compound & symmetry & system & theory & remark & result \\
\hline
MgCd$_3$SSe$_3$ & Cm & (010) surface plane, slab thickness = 6.4 Å & PBEsol+D3(BJ) & - & E$_{vac}$ − E$_{VBM}$ 5.99 eV \\
Sc2Rh5P2 & P4/mmm & neutral B interstitial, 36-atom cell & HSE & - & D(E) averaged from about 0.4 eV below to about 0.4 eV above E$_F$ 0.344 states/eV per atom \\
Ta$_4$NbW & P4/mmm & - & OFR2 & - & D(E) averaged from about 0.2 eV below to about 0.2 eV above E$_F$ 1.147 states/eV per atom \\
Hf$_2$Zr$_2$VSe$_{10}$ & C2/m & isolated sheet, layer count 1 & r2SCAN+D3(BJ) & - & average distance from each atom to its closest neighbor 2.616 angstrom; thickness excluding van der Waals radii 3.320 angstrom; unit-cell edge length a 3.734 angstrom; cell parameter along the b axis 32.02 angstrom \\
Ca$_3$MgO$_4$ & Cmmm & substitutional indium on the magnesium site (In$_{Mg}$), sublattice concentration 1/4 & TPSSh & doubtful: the run may have ended in a false, metastable or unconverged electronic or spin state & theoretical maximum bandgap in the neighbourhood of the Fermi energy 2.883 eV; theoretical ε(lowest unoccupied) − ε(highest occupied) 0.000 eV; net magnetic moment of the simulation cell (spin only) 0.500 μ_B; maximum site-projected spin moment 0.170 μ_B \\
Pd$_8$Sn & I4/mmm & - & r²SCAN & - & unit-cell edge length a 8.368 angstrom; unit-cell parameter c 3.966 angstrom; D$_{calc}$ 11.60 g/cc; average distance from each atom to its closest neighbor 2.782 angstrom; mean separation ⟨d⟩ between palladium and its 12 closest neighbors 2.794 angstrom \\
Ti$_4$MoBi & C2/m & - & GGA-PBEsol & - & volume per atom 17.3 A^3/atom \\
Ti$_{10}$PdSb$_5$ & C2 & neutral titanium on the antimony site (Ti$_{Sb}$) (next to 10 Ti), 32-atom host supercell & r²SCAN & - & D(E) averaged from about 0.4 eV below to about 0.4 eV above E$_F$ 0.925 states/eV per atom \\
Sc$_4$ZnS$_2$ & P2$_1$/m & substitutional nitrogen on the sulfur site (N$_{S}$), sublattice concentration 1/8 & r2SCAN+D3(BJ)-ATM & doubtful: it includes the strain energy of another functional's geometry & substitution energy E$_{sub}$ 0.37 eV \\
TiMo3S7Se & Pm & neutral Mo vacancy (next to 4 S and 2 Se), 24-atom cell & HSE06+D3(BJ) & doubtful: the cell, or its vacuum, may be too small for this result & D(E) averaged from about 0.4 eV below to about 0.4 eV above E$_F$ 0.261 states/eV per atom \\
ScRu2Bi & - & (110) film, about 9 Å thick & HSE & - & theoretical VBM–CBM gap 0.00 eV \\
Ca$_2$Ir$_2$GaSi & P4mm & - & HSE12 & - & volume per atom 20.4 A^3/atom \\
Mg$_2$CdZnSe$_4$ & P3m1 & - & mBEEF & - & direction-averaged hole mass m$_h$ (harmonic mean) 0.512 mₑ \\
Mg$_8$S$_6$TeSe & I$\bar{4}$2m & - & GGA-PBEsol & - & average high-frequency dielectric constant 4.450; E$_{onset}$ (α = 10 μm⁻¹) 3.928 eV; power reflection coefficient at 589 nm 16.44 %; refractive index n (λ = 589 nm) 2.364; absorption index k at 589 nm 0.000; refractive index n (λ = 193 nm) 2.200 \\
RbKMgCl4 & I4mm & Bi substituting for Mg, 1 in 5 & HSE & - & theoretical maximum bandgap in the neighbourhood of the Fermi energy 2.592 eV; theoretical ε(lowest unoccupied) − ε(highest occupied) 1.828 eV; net magnetic moment of the simulation cell (spin only) 1 μ_B; maximum site-projected spin moment 0.384 μ_B \\
MnCl2Br2 & P-1 & Bi substituting for Mn, 1 in 6 & DD-r2SCANH & - & net magnetic moment of the simulation cell (spin only) 14 μ_B; maximum site-projected spin moment 3.347 μ_B \\